Computed values

* TiVNb2O8 (space group Immm): HSE net spin moment 0.25 μB per atom
* L12 MnPt3 (space group Pm-3m), +1.6% biaxial strain in the (110) plane: GGA-PBEsol net spin moment 1.06 μB per atom; vs measured: unstrained MnPt3 (Cu3Au type, Pm-3m): saturation moment per atom 1.01 μB (0 K, ordered state)
* L12 Ni3Fe (space group Pm-3m, #221): HISS net spin moment 1.52 μB per atom; vs measured: saturation moment per atom 1.2 μB (Cu3Au type, ordered, approximate)
* VCo2Al (space group Fm-3m, #225): AM05 net spin moment 0.50 μB per atom; vs measured: saturation moment per atom 0.487 μB (Heusler)
* MnTiF6 (space group Fm-3m, #225), uniaxial strain ε = +1% along [111]: HSE net spin moment 0.62 μB per atom
* Ti4NbCo (space group P4/mmm, #123), +6.75% [001]/[100] shear strain: DFT-LDA net spin moment 0.00 μB per atom
* Gd3ScO (space group Pm-3m, #221), (001) in-plane biaxial strain of +2.4%, no out-of-plane cell relaxation: HISS (remark: not the ground state) net spin moment 4.97 μB per atom
* CaMgVI6 (space group P312, #149): vdW-DF-cx net spin moment 0.33 μB per atom